Simulation summary

| formula | symmetry | theory | E_form [eV per atom] |
|---|---|---|---|
| actinium bismuth scandium oxide (AcBi12Sc11O36) | P1, no. 1 | r2SCAN | -2.53 |
| CuGeAsTe | C2/m | r2SCAN | -0.04 |
| Ag2CdGeSeTe3 | Cm, no. 8 | r²SCAN+rVV10 | -0.20 |
| B4In3N4Na2Sn2 | P-6m2, no. 187 | PBEsol | -0.69 |
| platinum gold selenide (Pt7Au3Se20) | C2/m, no. 12 | r²SCAN+rVV10 | -0.28 |
| AsO5Sb | P212121, no. 19 | r2SCAN | -1.39 |
| GeHg2S4Si | I-42m, no. 121 | r²SCAN+rVV10 | -0.32 |
| Ni8Zn3In3Sn10 | R3m | r2SCAN | -0.17 |